Computed values

| Compound | Space group | Functional | Remark | Mixing enthalpy with respect to P63mc AlN and P63mc AlSb [meV per atom] |
|---|---|---|---|---|
| Al4Sb3N | Cm | DFT (PBEsol) | doubtful: the cell and its end members may not have kept one structure | 360.7 |